DFT results

compound, space group, theory, result
tetragonal SrRuP, "P4/nmm, tetragonal", r2SCAN+rVV10, elastic constant (C11) 149 GPa; elastic constant (C12) 48.0 GPa; elastic constant (C13) 18.9 GPa; elastic constant (C33) 43.5 GPa; elastic constant (C44) 16.2 GPa; elastic constant (C66) 85.6 GPa
monoclinic Cs₂PbThS₄, "P2/m, monoclinic", r2SCAN+rVV10, elastic constant (C44) 23.5 GPa; elastic constant (C55) 21.8 GPa; elastic constant (C66) 24.1 GPa; elastic constant (C15) -8.4 GPa; elastic constant (C25) 10.1 GPa; elastic constant (C35) -0.6 GPa
monoclinic PdPt₂B₂, "Cc, monoclinic", r2SCAN meta-GGA, elastic constant (C46) -19.6 GPa
orthorhombic BaPtBiSb, "Cmcm, orthorhombic", r2SCAN+rVV10, elastic constant (C11) 88.9 GPa; elastic constant (C12) 38.6 GPa; elastic constant (C13) 45.2 GPa; elastic constant (C22) 106 GPa; elastic constant (C23) 53.5 GPa; elastic constant (C33) 96.2 GPa
monoclinic ZnSbF₅, "Cc, monoclinic", r2SCAN meta-GGA, elastic constant (C11) 39.9 GPa; elastic constant (C12) 1.5 GPa; elastic constant (C13) 12.8 GPa; elastic constant (C22) 40.6 GPa; elastic constant (C23) 12.6 GPa; elastic constant (C33) 35.8 GPa
tetragonal lanthanum oxyselenide, "I4/mmm, tetragonal", r2SCAN meta-GGA, elastic constant (C11) 167 GPa; elastic constant (C12) 39.3 GPa; elastic constant (C13) 37.5 GPa; elastic constant (C33) 120 GPa; elastic constant (C44) 9.6 GPa; elastic constant (C66) 52.0 GPa
monoclinic Sr₃Ag₄In₂, "C2/m, monoclinic", r2SCAN meta-GGA, elastic constant (C11) 58.1 GPa; elastic constant (C12) 38.0 GPa; elastic constant (C13) 29.8 GPa; elastic constant (C22) 74.0 GPa; elastic constant (C23) 30.1 GPa; elastic constant (C33) 60.0 GPa
orthorhombic Zr₃Pt₃In₂Al, "Amm2, orthorhombic", r2SCAN meta-GGA, elastic constant (C11) 190 GPa; elastic constant (C12) 110 GPa; elastic constant (C13) 127 GPa; elastic constant (C22) 254 GPa; elastic constant (C23) 98.7 GPa; elastic constant (C33) 248 GPa